| formula | space group | case | method | remark | result |
|---|---|---|---|---|---|
| free-standing Hf0.5Zr0.5O2 slab (parent phase: polar orthorhombic Pca21, orientation: (111), cation layers: 8) | - | c as the polar axis, Hf layers alternating with Zr layers, 45 Å² surface cell with 4 H2O added to each side and 1 H⁺ removed from the positive side and placed on the negative side | r²SCAN+rVV10 | not checked against measurements | surface energy (mean of both faces, relative to the crystal and free H2O at 0 K) -0.30 J/m²; energy relative to the bulk monoclinic (P21/c) phase and free H2O at 0 K -15.3 meV per cation; energy of the crystal that it was cut from relative to the bulk monoclinic (P21/c) phase 38.7 meV per cation; energy change from the bare film (per cell, taking up H2O, negative if favorable) -11.680 eV |
| H interstitial near the o-HfO2(100)/a-SiO2 interface | - | site in a-SiO2 at 0.8 Å from interface no. 2, bound to 1 O in the +1 state and to 2 Hf in the -1 state | TASK | one site in one model; the H stays a proton, with its electrons on the stack's own atoms; its depth differs with its charge; the same calculation in HSE06 missed its lab check | effective correlation energy U (charge 0) -3.84 eV |
| In-Ga-Zn oxide (amorphous, 4:2:3 metal atomic ratio) | - | O atom (bonded to 2 In, 1 Ga and 1 Zn; to 1 In, 1 Ga and 1 Zn without the defect; 3.80 Å from the defect) at an O vacancy holding one H (charge -1; as H on metal; the missing O was bonded to 3 In and 1 Zn; nearest metals In at 2.2 Å, In at 2.2 Å, Zn at 2.3 Å, In at 2.3 Å and Ga at 3.2 Å) | LAK on r²SCAN geometries | such values missed their lab check; a learned potential made the glass; it may ionize in a larger cell; metals trap two of the electrons, and in HSE06 such forms are almost never as stable as charge +1 | quadrupole coupling C_Q of ¹⁷O -2.56 MHz |
| rearranged configuration of F-bearing a-Al2O3 after F-for-O substitution (5.4 O nm⁻², 2 F per O) | - | removal of one surface atom as AlF3(g), 1.11 nm² surface cell | rev-vdW-DF2//r²SCAN+rVV10 | not checked against measurements; a rebuilt layer, which a real surface needn't reach; an upper bound; one patch of a glass that a learned potential made | removal energy (at the easiest site found, with any ligands taken from the surface) 3.07 eV |
| the gas-phase dissociative electron attachment e⁻ + SnH2(OMe) → SnH(OMe)⁻ + H | - | - | ωB97M-V//ωB97X-D3(BJ) | not checked against measurements | thermochemical threshold energy at 0 K 0.60 eV |
| isolated neutral Ne–Fe atom pair | - | lowest electronic state found, positive when Fe carries the partial positive charge | scalar-relativistic r²SCAN | - | dipole moment (1 Å apart) -2.48 D; dipole moment (1.1 Å apart) -1.95 D; dipole moment (1.2 Å apart) -1.96 D; dipole moment (1.3 Å apart) -3.79 D; dipole moment (1.4 Å apart) -3.43 D; dipole moment (1.5 Å apart) -3.13 D |
| adsorption structure of CF4 on bare, non-hydroxylated m-ZrO2(-111) | - | non-dissociative adsorption, θ = 0.75 nm⁻² | r²SCAN+rVV10 | not checked against measurements | adsorption energy (negative if bound) -0.42 eV |
| diamond cubic Si | Fd-3m | Ga on Si's site next to interstitial C, net spin 0 μB at charge +1 and 1 μB at charge 0, in a metastable form at charge 0 | HSE06 hybrid DFT | it has rearranged away from the named sites; one vibration describes it poorly; such values missed their lab check | Huang Rhys factor (charge +1, from the geometry of charge 0) 41; effective phonon energy (charge +1, along the +1/0 configuration coordinate) 11 meV; effective phonon energy (charge 0, along the +1/0 configuration coordinate) 11 meV; emission width at 0 K (hole capture at charge 0) 0.07 eV |